Calculated properties

formula  symmetry  case  functional  remark  result
WC/HfO2 (2.3 nm)/SiO2 (0.5 nm) with 1 Y in the cap plane and 3 N in the oxygen plane  -  -  PBEsol interface line-up with HSE06 oxide band edges  -  EWF 4.57 eV
Ba2Pt2H  Immm, no. 71  -  r2SCAN  -  net magnetization 0.00 μB per atom
TlHf2TiS6  P-62m, no. 189  (0001) surface  r2SCAN  -  WF 5.36 eV
Zn(BF4)F  C2/c, no. 15  -  r2SCAN  -  formation energy per atom -2.85 eV/atom
magnesium-doped c-GaN with a doping level of 10^15.8 cm⁻³, grown in 10^0 bar of hydrogen at 1100 °C (anion share 1) and post-annealed at 860 °C  -  -  HSE (33% exact exchange)  hydrogen from H2 or its compound with the anion, whichever gives it the lower chemical potential  acceptor binding energy 0.351 eV
CaTm2HfS6  R3  -  r2SCAN  -  formation energy per atom -2.19 eV/atom
GaPaTe  I4/mmm  -  PBEsol  -  formation energy per atom -0.60 eV/atom
+1% strained Si(111) with a mixed 2:1 F/SiH3 termination  -  -  VASP (PBE)  -  grafting energy -0.600 eV per site; surface ionization potential 5.39 eV; EA 4.88 eV